Si(111) surface with each topmost Si atom bonded to one H atom, etch step (*Si)SiI3 + I2(g) → *SiI + SiI4(g) (I2 breaking the last Si-Si back bond; once the site has reacted with 2 HI), 1.15 nm² surface cell by r2SCAN+rVV10 (remark: its k-points omit Γ, so the gap may be too wide) -> E_HOMO (slab, before reaction, vs. vacuum) -5.39 eV, position of the slab's lowest empty level prior to reaction, with the vacuum level set to zero -4.00 eV
planar-constrained hexagonal h-GaN with 16.7% of the cations replaced by Zn and 16.7% by Sn, fully relaxed, single Ga32Zn8Sn8N48 SQS by r²SCAN (remark: not checked against measurements) -> relative energy with respect to the wurtzite phase 394.0 meV per formula unit
In-Ga-Zn oxide (amorphous, 5:1:6 metal atomic ratio), Ga atom (with a share of the trapped electrons; neighbours O at 1.91, 1.93 and 1.98 Å; nearest metal Zn at 2.42 Å; 1.71 Å from the defect) at an O vacancy with one H 2.0 Å away (charge -1; as H on metal; the missing O was bonded to 1 In, 1 Ga and 1 Zn; the metals nearest to the vacant site are Zn at 1.6 Å, Ga at 1.7 Å, In at 2.3 Å, Zn at 3.4 Å and In at 3.4 Å) by r²SCAN (remark: such values missed their lab check; a learned potential made the glass; it may ionize in a larger cell; metals trap two of the electrons, and in HSE06 such forms are almost never as stable as charge +1) -> ⁷¹Ga quadrupole coupling constant (C_Q) -22.6 MHz, electric field gradient asymmetry parameter 0.78
N dangling bond (backed by two Si) near the interface of Si3N4 on Si(001), 3.0 Å into the amorphous Si3N4 from interface 1, total charge 0, reaction: N-H → bare N + H on a nearby anion by r2SCAN + transition-state theory with a kT/h prefactor (remark: one path at one site in one model; not checked against measurements) -> log10(kf/s⁻¹) with zero-point energy correction at 125 °C -10.2, log10(kf/s⁻¹) with zero-point energy correction at 400 °C -0.5, log10(k_rev/s⁻¹) with zero-point energy correction at 125 °C 0.6, log10(k_rev/s⁻¹) with zero-point energy correction at 400 °C 5.8
monoclinic HfO2 (No. 14), pair made of hafnium-site barium and oxygen-site fluorine (Ba_Hf–F_O), O site with 3 Hf ligands, mean bond length 2.08 Å, net spin moment 1 μB when the charge is -2 and 0 μB when it is -3 by HISS (remark: it has rearranged away from the named sites; one charge is never the lowest (negative U); such values missed their lab check) -> vertical defect-to-conduction-band transition energy, initial charge -3 1.21 eV
In-Ga-Zn oxide (amorphous, 1:4:1 metal atomic ratio), O atom (bonded to 2 Ga and 1 Zn at 1.87 to 1.92 Å), defect-free, melt-quenched sample 6 by LAK on r2SCAN geometries (remark: such values missed their lab check; a learned potential made the glass) -> C_Q(¹⁷O) 6.09 MHz
orthorhombic-phase (100) Hf0.5Zr0.5O2 on top of a-SiO2, O atom (bonded to 1 Si at 1.73 Å, 1 Zr at 2.14 Å and 1 Hf at 2.14 Å; 5.4 Å from the defect's centre; 0.3 Å into the amorphous SiO2 from the interface) at interstitial H (charge -1; 0.4 Å into the amorphous SiO2 from the interface) in a stack by HSE06 ΔSCF (remark: atoms' shifts narrowly missed their lab check; one small model of the interface; the alloy is an ordered stand-in) -> O 1s core-level shift relative to the same atom in the defect-free structure -0.21 eV
OH-terminated α-cristobalite SiO2(101) bearing 4.9 single Si–OH groups per square nanometer, N atom (in C2H7NSSb; bonded to 2 C and Sb; accepting an H bond from O) of the adsorbed product of the step O-Sb(NMe2)2* + H2S → O-Sb(NMe2)(SH)* + HNMe2 (earlier: Sb(NMe2)3 binds at O-H and loses NMe2 as HNMe2), adsorption density 0.61 nm⁻² by r2SCAN on r2SCAN+rVV10 geometries (remark: the product may have lower forms; less sure, as electrons probably drifted into a level that the hole pulls down) -> Bader charge on core-ionised N, counting the hole's positive charge -1.18 e, adsorbate Bader electron gain in the core-hole state (overstates charge transfer) 0.14
bixbyite In2O3 (No. 206), oxygen-site nitrogen (N_O), net spin moment: 0 μB for charge +1, 1 μB for charge 0 by HISS (remark: one charge is never the lowest (negative U); a lower electronic state was found; one vibration describes it poorly; the host also self-traps holes; such barriers missed their lab check, and real ones can be far lower) -> classical hole trapping barrier from configuration-coordinate potential energy curves, defect charge 0 before capture 0.14 eV
*CH3F → *CH3 + *F on Mo5Si3(110) (Si-terminated) by harmonic transition-state theory on optB88-vdW//rev-vdW-DF2 (remark: the same calculation in rev-vdW-DF2 missed its lab check on barriers; a structure isn't fully relaxed) -> log10 of the forward rate constant in s⁻¹ at 200 °C 6.5, log10 of the forward rate constant in s⁻¹ at 300 °C 7.5, log10 of the forward rate constant in s⁻¹ at 400 °C 8.3, log10(k_rev/s⁻¹) at 300 °C, per site at unit coverages -7.6, reactive sticking coefficient at 300 °C (log10) -4.4
monolayer WSe2, etch step Cl2(g) → Cl (held as an anion, near the surface but with no covalent bond to it) + Cl (on 1 Se) (Cl2 breaking its Cl-Cl bond), 1.51 nm² surface cell by r2SCAN+rVV10 (remark: not checked against measurements) -> activation energy Ea with respect to the adsorbed reactant state 1.17 eV, barrier height relative to the separated reactants 0.89 eV, back-reaction barrier 0.20 eV
bilayer of WSiGeN4 (N-Ge-N-W-N-Si-N from the bottom) on WSi2N4 with its upper layer shifted 5/12 of the cell's long diagonal from AbBcBbA AcCbCcA stacking, sites lettered from the bottom, anions in capitals, strained to a common lattice, AbBcBbA BaAcAaB is at 1/3 by r2SCAN+rVV10 (remark: not checked against measurements) -> ΔE vs. AbBcBbA BaAcAaB stacking 14.62 meV per unit cell, interlayer distance between facing atomic planes 2.916 Å, change in electrostatic potential from the bottom vacuum to the top vacuum 592.2 mV
formation of OH* and H* from H2O* on the Mo(110) slab with EtCp preadsorbed at a surface density of 2.3 nm⁻², surface cell area 1.75 nm² by r2SCAN+rVV10//rev-vdW-DF2 (remark: the same calculation in rev-vdW-DF2 missed its lab check on clean surfaces' barriers; the clean surface's cell may differ in width) -> transition-state energy relative to that on the clean surface, both referenced to the gas phase 0.16 eV
the reaction H2O2* → OOH* + H* on Ir(111) precovered with 2.9 CH2CHCH2 per nm², 1.03 nm² cell by harmonic transition-state theory on rev-vdW-DF2 (remark: this method missed its lab check on clean surfaces' barriers; any barrier to entering the layer is left out) -> common logarithm of the reaction probability per surface collision from the gas phase at 300 °C, layer blocking not included -1.2
the intermediate in the aqueous oxidation of the Ge-Si bond of GeH(SiH3)(OH)-SiH3 (a cluster model of SiGe) by H2O2 with HF, 3 further explicit waters, etchant at 1 mol/L, its parts already together, multistep oxidation; at this point: with the bond whole by B3LYP-D4/C-PCM -> length of the Ge–Si bond to the leaving group 2.893 Å
Zr2Al2O7 (amorphous), one Kr atom, in the limiting constriction of one cell, whose centre lies 0.98 Å from the nearest atom of the undistorted network, shortest contact 2.47 Å for Kr···O by PBE0-D3(BJ) on r2SCAN+rVV10 geometries (remark: not checked against measurements; a learned potential made the glass; bonds of the glass change; what the saddle joins is unconfirmed; the barrier is only a lower bound for its path; a lower path may be missing) -> activation energy for permeation, from the gas phase to the top of the easiest path through the glass 5.94 eV, Ea for diffusion (highest transition state on the easiest route through the glass vs. the most stable site) 4.09 eV
amorphous In-Ga oxide (In:Ga = 1:5), O atom (bonded to 1 In and 2 Ga at 1.86 to 2.04 Å), defect-free, quenched sample 7 by r2SCAN with semicore states (remark: such values missed their lab check; a learned potential made the glass) -> C_Q(¹⁷O) 5.19 MHz
GeO2 (amorphous), reaction Ge-O + CH3OH → Ge-OCH3 + H-O of one molecule with one Ge-O bond, for one representative 1.74 Å Ge–O bond, attacked Ge coordinated by 4 O, leaving O by 2 Ge, Ge–O–Ge angle 126° by r2SCAN on r2SCAN+rVV10 geometries (remark: barely checked against measurements; a learned potential made the glass; probably about 0.2 eV too low, to judge by coupled cluster on molecules; the highest of 2 saddles) -> transition state energy ETS (referenced to the free gas and pristine glass) 1.21 eV
O2* splitting into 2 O* on Ru(10-15) precovered with 1.2 dmpd per nm², 1.69 nm² cell, dmpd: 2,4-dimethylpentadienyl by r2SCAN+rVV10//rev-vdW-DF2 (remark: the same calculation in rev-vdW-DF2 missed its lab check on clean surfaces' barriers; any barrier to entering the layer is left out) -> transition-state energy relative to the gas-phase reactant -2.76 eV
clean wurtzite ZnO(10-10), F atom (bonded to Zn of the surface) of reacted NF3 (split into FN (on O) and 2 × F (on Zn)), adsorption density 0.75 nm⁻² by PBEsol ΔSCF on r2SCAN+rVV10 geometries (remark: not checked against measurements; other products may be lower; less sure, as electrons probably drifted into a level that the hole pulls down) -> chemical shift ΔEb of the fluorine 1s binding energy relative to fluorine bonded to nitrogen in NF3 vapour -6.66 eV
zinc-blende GaAs (F-43m), Zn on Ga's site next to a vacancy of Ga, net spin 2 μB at charge 0 and 1 μB at charge -1 by DD-r2SCAN + one-dimensional multiphonon theory with HSE06 coupling (remark: the same atoms are lower as another defect; it has rearranged away from the named sites; one vibration describes it poorly; such values missed their lab check badly, and real capture can be far faster) -> direct multiphonon electron capture cross-section at 300 K, charge state 0 1.1e-18 cm²
Mg_Si substitutional defect at the (114) symmetric [1-10]-tilt grain boundary in C11b WSi2, substitutional at the most compressed Si site, one solute per 0.82 nm² by r²SCAN (remark: not checked against measurements) -> energy of the segregated solute minus that of the solute on a substitutional site in bulk WSi2 0.28 eV
2×2 adatom structure of clean Ge(111), reaction InCl3(g) → InCl2* + Cl* (dissociative adsorption; InCl2 goes to the Ge rest atom and Cl to the Ge adatom) at an adatom and the nearest rest atom (bare Ge and bare Ge), 1.66 nm² surface cell by HSE06-D3(BJ)//r2SCAN+rVV10 (remark: r2SCAN+rVV10 missed its lab check on barriers; the saddle may be that of another motion) -> energy barrier measured from the adsorbed state 0.28 eV, transition state energy with respect to the isolated reactants -2.01 eV, reverse barrier height Eb,rev 0.01 eV
In-Ga-Zn oxide (amorphous, 3:2:1 metal atomic ratio), In atom (with a share of the trapped electrons; neighbours O at 2.09, 2.13 and 2.20 Å; nearest metal In at 2.93 Å; 4.35 Å from the defect) at an O vacancy holding one H (charge -1; as H on metal; the missing O was bonded to 2 In and 1 Ga; nearest metals Ga at 1.9 Å, In at 2.3 Å, In at 2.3 Å, In at 3.3 Å and In at 3.5 Å) by LAK ΔSCF on r2SCAN geometries (remark: not checked against measurements; a learned potential made the glass; it may ionize in a larger cell; metals trap two of the electrons, and in HSE06 such forms are almost never as stable as charge +1; without the cell's charged background, about 0.2 eV higher per unit of positive charge) -> In 3d core-level binding energy shift relative to the In average in the defect-free film -0.84 eV